Simulation summary

| formula | symmetry | case | theory | result |
|---|---|---|---|---|
| Mg5In intermetallic | Amm2, no. 38 | (100) surface, 6.5 Å slab | r²SCAN | work function 3.36 eV |
| scandium hafnium germanide Sc2HfGe2 | P4/mbm, no. 127 | (100) surface, 14.2 Å slab | GGA-PBEsol | calculated band-gap energy 0.00 eV |
| silver telluride Ag2Te3 | Immm, no. 71 | (010) surface, 8.7 Å slab | GGA-PBEsol | D(E) averaged from about 0.2 eV below to about 0.2 eV above EF 0.301 states/eV per atom |
| SrLa2 | P-3m1 | (10-11) surface, 15.5 Å film | r²SCAN+D4 | work function 2.64 eV |